Simulation summary

r2SCAN meta-GGA predicts that tetragonal HfTaCd (space group P4/nmm, No. 129) has a resistivity times mean free path, ρλ (along c) of 37.92 10⁻¹⁶ Ω m². r2SCAN meta-GGA gives CaMgPd2Zn (space group I-4m2) a resistivity times mean free path, ρλ (along c) of 13.88 10⁻¹⁶ Ω m². r2SCAN meta-GGA predicts that tetragonal zirconium diantimonide (space group P4/nmm, No. 129) has a resistivity times mean free path, ρλ (along c) of 60.23 10⁻¹⁶ Ω m². r2SCAN+rVV10 gives tetragonal LaCoNiB2 (space group I-4m2, No. 119) a resistivity times mean free path, ρλ (along c) of 10.43 10⁻¹⁶ Ω m². r2SCAN meta-GGA predicts that trigonal Pd2In2Sn (space group P-3m1, No. 164) has a resistivity times mean free path, ρλ (along c) of 32.07 10⁻¹⁶ Ω m². r2SCAN meta-GGA gives tetragonal LaAg2Al2 (space group I4/mmm, No. 139) a resistivity times mean free path, ρλ (along c) of 9.760 10⁻¹⁶ Ω m². r2SCAN meta-GGA predicts that tetragonal BaRuP (space group P4/nmm, No. 129) (on the lattice of SrRuP) has a resistivity times mean free path, ρλ (along c) of 22.06 10⁻¹⁶ Ω m². DFT (PBEsol) gives BaAgGaSn2 (space group I-4m2) a resistivity times mean free path, ρλ (along c) of 42.97 10⁻¹⁶ Ω m². r2SCAN meta-GGA gives BaSr2AlO (space group P4/mmm) a resistivity times mean free path, ρλ (along c) of 29.94 10⁻¹⁶ Ω m². r2SCAN meta-GGA predicts that cubic Y3AlN (space group Pm-3m, No. 221) (-1.6% biaxial strain in the (111) plane) has a resistivity times mean free path, ρλ (along c) of 22.00 10⁻¹⁶ Ω m², an energy relative to the unstrained cell of 7.449 meV/atom and a mean in-plane stress, positive in tension of -3.540 GPa. r2SCAN meta-GGA predicts that LaAuZnGa2 (space group I-4m2) (on the lattice of LaCuZnGa2) has a resistivity times mean free path, ρλ (along c) of 11.20 10⁻¹⁶ Ω m². r2SCAN meta-GGA gives tetragonal YRuZnSi2 (space group I-4m2, No. 119) a resistivity times mean free path, ρλ (along c) of 12.01 10⁻¹⁶ Ω m². r2SCAN meta-GGA gives trigonal Sc3Zn2Ga (space group P-3m1, No. 164) a resistivity times mean free path, ρλ (along c) of 16.05 10⁻¹⁶ Ω m². r2SCAN meta-GGA predicts that tetragonal Sr2AuSb (space group P4/mmm, No. 123) has a resistivity times mean free path, ρλ (along c) of 12.99 10⁻¹⁶ Ω m². DFT (PBEsol) gives tetragonal BaTa2P2 (space group I4/mmm, No. 139) (on the lattice of BaV2P2) a resistivity times mean free path, ρλ (along c) of 29.88 10⁻¹⁶ Ω m². r2SCAN meta-GGA predicts that hexagonal Au5Al (space group P-62m, No. 189) has a resistivity times mean free path, ρλ (along c) of 8.292 10⁻¹⁶ Ω m². r2SCAN meta-GGA predicts that hexagonal CaAg5 (space group P6/mmm, No. 191) has a resistivity times mean free path, ρλ (along c) of 7.831 10⁻¹⁶ Ω m². r2SCAN+D3(BJ)-ATM gives tetragonal ZrMo (space group P4/nmm, No. 129) a resistivity times mean free path, ρλ (along c) of 13.11 10⁻¹⁶ Ω m². DFT (PBEsol) predicts that hexagonal Ni2GeSb (space group P-6m2, No. 187) has a resistivity times mean free path, ρλ (along c) of 11.76 10⁻¹⁶ Ω m². r2SCAN meta-GGA gives LaRuSn (space group P4/nmm) a resistivity times mean free path, ρλ (along c) of 17.80 10⁻¹⁶ Ω m². r2SCAN meta-GGA gives LaScAs (space group P4/nmm) (on the lattice of SrScAs) a resistivity times mean free path, ρλ (along c) of 17.93 10⁻¹⁶ Ω m². r2SCAN meta-GGA predicts that hexagonal NiCo2SiGe (space group P-6m2, No. 187) has a resistivity times mean free path, ρλ (along c) of 15.32 10⁻¹⁶ Ω m². r2SCAN meta-GGA predicts that trigonal Ag2CuAl3 (space group P3m1, No. 156) has a resistivity times mean free path, ρλ (along c) of 14.24 10⁻¹⁶ Ω m². r2SCAN+D3(BJ)-ATM gives BaZnCu (space group P-6m2) (on the lattice of BaAuCu) a resistivity times mean free path, ρλ (along c) of 14.89 10⁻¹⁶ Ω m². r2SCAN meta-GGA gives tetragonal YZnNiGe2 (space group I-4m2, No. 119) a resistivity times mean free path, ρλ (along c) of 24.07 10⁻¹⁶ Ω m². DFT (PBEsol) gives tetragonal BaAgZnAs2 (space group I-4m2, No. 119) (on the lattice of BaCuZnAs2) a resistivity times mean free path, ρλ (along c) of 15.46 10⁻¹⁶ Ω m². DFT (PBEsol) predicts that tetragonal BaMg2AgGa (space group I4mm, No. 107) (remark: doubtful: it relaxed to a cell whose proportions differ from the given one's by over 8%) has a resistivity times mean free path, ρλ (along c) of 16.77 10⁻¹⁶ Ω m². DFT (PBEsol) gives tetragonal La2Ag (space group I4/mmm, No. 139) a resistivity times mean free path, ρλ (along c) of 11.22 10⁻¹⁶ Ω m². r2SCAN meta-GGA predicts that HfAlB4 (space group P6/mmm) (1 + 1 superlattice) has a resistivity times mean free path, ρλ (along c) of 12.91 10⁻¹⁶ Ω m². r2SCAN meta-GGA gives tetragonal BaMgAg2Si (space group I-4m2, No. 119) a resistivity times mean free path, ρλ (along c) of 34.04 10⁻¹⁶ Ω m². r2SCAN meta-GGA predicts that tetragonal LaY2ZrO (space group P4/mmm, No. 123) has a resistivity times mean free path, ρλ (along c) of 10.35 10⁻¹⁶ Ω m². r2SCAN+rVV10 predicts that tetragonal TiNiSi4 (space group P4/mmm, No. 123) has a resistivity times mean free path, ρλ (along c) of 14.04 10⁻¹⁶ Ω m².